Calculated properties

Crystal  Space group  Case  Method  Remark  Result
Si(100)-(2×1), with one OH and one H on each dimer, and every OH on the same side of the row, after replacing 0.8 OH per nm² by Cl  -  removal of one surface atom as SiCl(g), 1.18 nm² cell  r2SCAN+rVV10  not checked against measurements; an upper bound  energy cost of removal at the easiest site found, with any ligands abstracted from the surface 6.20 eV
amorphous InGaZnO_x (In/Ga/Zn molar ratio 1/2/1)  -  O atom (neighbours In at 2.15 Å (which has 5 O), In at 2.17 Å (5 O), In at 2.18 Å (5 O), In at 2.19 Å (6 O); 2.79 Å from the defect) at an O vacancy (charge +1; the missing O was bonded to 2 In, 1 Ga and 1 Zn; nearest metals Zn at 2.1 Å, In at 2.2 Å, In at 2.3 Å, Ga at 2.5 Å and In at 3.3 Å)  HSE06 on r2SCAN geometries  not checked against measurements; a learned potential made the glass; this form is never the stable one in HSE06  oxygen-17 isotropic hyperfine coupling (HFC) -66.3 MHz; principal ¹⁷O HFCC (smallest in magnitude) -57.7 MHz; principal ¹⁷O hyperfine coupling constant of intermediate magnitude -58.4 MHz; ¹⁷O hyperfine principal value (largest in magnitude) -83.0 MHz
molybdenum disilicide (MoSi2)  I4/mmm  vacancy-mediated molybdenum self-diffusion, self-diffusion, chemical potentials bounded by the elemental phases or spontaneous vacancy formation, competing compounds not considered  PBEsol on r2SCAN geometries  the same calculation in r2SCAN missed its lab check; may not be converged with the cell's size; a structure wasn't relaxed in its final electronic state; diffusion in real samples may be far faster  activation energy of diffusion with equilibrium vacancies, Mo-rich 10.20 eV; activation energy of diffusion with equilibrium vacancies, Si-rich 8.39 eV
As in place of one Si atom 0.6 Å below the Si-terminated C54-TiSi2(111) surface  -  axes a < b < c  rev-vdW-DF2  the clean surface is partly reconstructed  height h of As above the top atoms of the bare surface -0.28 Å; distance of As from the ideal lattice position 0.37 Å; shortest d(As–Ti) 2.48 Å; shortest d(As–Si) 2.50 Å; atoms-in-molecules (AIM) charge of arsenic -0.88 e; Δr_max (host atoms) 0.12 Å
amorphous Si3N4 surface with 4.3 NH2 nm⁻² and 4.3 NH nm⁻²  -  methanethiol adsorbed, supercell area 1.16 nm², p_gas = 10 Pa  transition-state theory on ωB97M-V//r2SCAN+rVV10  not checked against measurements; one patch of a glass that a learned potential made; the slab has a lower form  base-10 logarithm of the equilibrium fractional coverage of the intact adsorbate at 250 °C, without reactions -6.9
an isolated pair of neutral Cs and Hg atoms  -  lowest electronic state found, relative to the separate atoms  scalar-relativistic Hartree-Fock  not checked against measurements  interaction energy ΔE_int at 0.4 Å 9232.9 eV; interaction energy ΔE_int at 0.45 Å 6482.9 eV; interaction energy ΔE_int at 0.5 Å 4712.6 eV; interaction energy ΔE_int at 0.6 Å 2650.6 eV; interaction energy ΔE_int at 0.7 Å 1546.2 eV; interaction energy ΔE_int at 0.8 Å 947.6 eV
monoclinic Ga2O3 (β phase, C2/m) with a substitutional W density of 6.3×10²⁰/cm³ (1.67% of the Ga lattice sites)  -  ordered array of neutral impurities, 6 nearest-neighbor O, pure host's r2SCAN lattice, local symmetry Cs, spin-orbit coupling neglected  DFT (r2SCAN)  not checked against measurements; one dopant per cell can't show mixed charge states; dopant states pin the Fermi level, so the carrier count is an estimate  free-electron-to-donor ratio n/ND 0.24
amorphous InGaZnO4 with a low mass density of 5.53 g cm⁻³  -  Ga atom (bonded to 4 O at 1.82 to 1.91 Å), pristine structure from quench run 6  DFT (r2SCAN)  such values missed their lab check; a learned potential made the glass; the sign means little, as η is near 1  C_Q (e²qQ/h) of ⁷¹Ga 17.8 MHz; ηQ 0.96
6-atom W cluster on α-cristobalite SiO2(101) at 4.9 F nm⁻²  -  most stable 3D or vertical isomer  r2SCAN+rVV10  -  minimum W–W distance within the cluster 2.34 Å; d_min(F_surf) 2.14 Å; net Bader charge of the cluster 1.06 e; cluster-projected net spin moment, Hirshfeld scheme 0.0 μ_B; cluster/support interaction energy with the isolated cluster kept at its adsorbed geometry (positive for attraction) 3.00 eV
the Σ9 (7 7 10)/(-1 -1 14)[1-10] asymmetric tilt grain boundary in bcc Mo  -  -  DFT (r2SCAN)  this method missed its lab check  EGB 2.264 J/m²; excess volume per unit area 0.29 Å
gas-phase reaction MoOF4 + Si(NH2)4 → Mo(OSi(NH2)3)(NH2)F4  -  second reactant: a molecular model of an amino group; surface modeled: silicon nitride  PW6B95-D3(BJ)//ωB97X-D3(BJ) (ωB97X-V for some structures)  not checked against measurements; part of the path wasn't followed, so the barrier may be higher  enthalpy barrier at 298 K with respect to the free reactants on the singlet potential energy surface 56.2 kJ/mol
AlN(0001) fully covered by NH2 and NH3 in a 3:1 ratio, one per top Al site  -  reaction N-H* + Mo(cht)(CO)3 → N-Mo(CO)3(cht·H)* (Mo(cht)(CO)3 = tricarbonyl(cycloheptatriene)molybdenum), supercell area 1.00 nm², p_gas = 10 Pa  transition-state theory on rev-vdW-DF2//r2SCAN+rVV10  this method missed its lab check on sticking probabilities; the polar slab has an unscreened field; with estimated vibrations  log k (base 10, k in s⁻¹) for the surface reaction from the adsorbed state at 250 °C -11.8